Computed values

Within r2SCAN+U+rVV10, CsMo₂Br₇ (I4₁/amd) is found to have a cell volume per atom of 30 Å³ per atom.

Within PBEsol, Lu₃Fe₂Si₃ (Cmcm) is found to have a heat of formation of -0.8 eV atom⁻¹.

Within r2SCAN, Ca2LaGaS5 (Pnma) is found to have a magnetic moment of 0.0 μ_B/atom.

A (1 0 0)-oriented surface of Ca₂B₆O₁₁ (dicalcium hexaborate) (P4bm) was studied in r2SCAN, where its IP equals 7.5 eV.

TiGeMoO₆ (P-42₁m) was studied in r2SCAN+U (remark: the magnetic order is undecided), where its maximum local moment m_max equals 1.25 Bohr magnetons, its μ_0M_s equals 0.25 T, its modulus of the electron spin polarization P(EF) equals 100 % and its energy change from FM to the most stable non-FM ordering equals 0.0 meV per magnetic atom.

Ta₂MoC₂ (Immm) was studied in r2SCAN, where its cell volume per atom equals 12 Å³ per atom.

Within r2SCAN, MnSiN₂ (manganese silicon nitride) (I-42d) is found to have a maximum local moment m_max of 3.79 Bohr magnetons, a μ_0M_s of 0.00 T and an energy change from FM to the most stable non-FM ordering of -351 meV per magnetic atom.

CoBrF (Pmn2₁) was studied in r2SCAN+rVV10, where its cell volume per atom equals 19 Å³ per atom.

Ca5Pd3Te2 (Cmcm) was studied in r2SCAN, where its density equals 4.72 g cm⁻³, its cohesive energy per atom equals 3.84 eV atom⁻¹ and its total density of states (TDOS) at EF equals 0.287 per eV per atom.

CuNiFeS₄ (C2/m) was studied in r2SCAN+rVV10, where its heat of formation equals -0.4 eV atom⁻¹.

Mn₄Fe₃Sb₃ (I4/mmm) was studied in r2SCAN+rVV10 (remark: the magnetic order is undecided), where its magnetic moment equals 0.3 μ_B/atom.

Within r2SCAN, K₂Ti₅Se₈ (P2/m) is found to have a compression modulus of 55 GPa.